Calculated properties

Compound; Symmetry; Functional; Result
tetragonal ScFeC2; P4/nmm; DFT (PBEsol); "lattice constant a 3.310 Å; lattice constant c 7.230 Å; density 5.232 g/cm³; mean distance to the nearest neighbour 1.755 Å"
Ge6HfSe8; R-3; r²SCAN+rVV10; formation energy -0.4 eV/atom
orthorhombic Ca4MgTe4S; Immm; PET-MAD-S 1.6 (machine-learned potential); formation energy -1.8 eV/atom
trigonal CoNiV2As4; P-3m1; SevenNet-l3i5 (machine-learned potential); volume 15 Å³/atom